Simulation summary

Within DFT (r2SCAN), CsCuP$_2$S$_6$ [No. 140] is found to have a net spin moment of 0.0 μ_B/atom. Within DFT (r2SCAN), Fe2CoNiP8 [P1] (remark: the magnetic order is undecided) is found to have a net spin moment of 0.1 μ_B/atom.